compound	case	functional	remark	Ga 1s binding energy shift in the initial-state approximation, relative to the Ga mean in the pristine film [eV]	Ga 1s binding energy shift in the initial-state approximation, relative to the same atom without the defect [eV]
amorphous Ga-Zn mixed oxide with a molar Ga-to-Zn ratio of 2:1	Ga atom (bonded to 5 O; 3.94 Å from the defect) at an O vacancy holding two H (charge +2; as one H on metal and a hydroxyl; the missing O was bonded to 2 Ga and 2 Zn; nearest metals Ga at 1.7 Å, Ga at 2.3 Å, Zn at 2.4 Å, Zn at 2.5 Å and Ga at 3.5 Å)	DFT-r2SCAN	not checked against measurements; a learned potential made the glass; without the cell's charged background, about 0.2 eV higher per unit of positive charge; with the core hole its sign may differ	-0.06	0.25
amorphous In-Ga-Zn oxide (In:Ga:Zn = 1:3:6)	Ga atom (with a share of the trapped electrons; neighbours O at 1.88, 1.92 and 1.93 Å; nearest metal Zn at 2.51 Å; 1.66 Å from the defect) at an O vacancy holding one H (charge -1; as H on metal; the missing O was bonded to 1 In, 1 Ga and 2 Zn; nearest metals Zn at 1.5 Å, Ga at 1.7 Å, Zn at 2.0 Å, In at 2.6 Å and Ga at 3.5 Å)	DFT-r2SCAN	not checked against measurements; a learned potential made the glass; metals trap two of the electrons, and in HSE06 such forms are almost never as stable as charge +1; without the cell's charged background, about 0.2 eV higher per unit of positive charge; with the core hole its sign may differ	0.08	0.09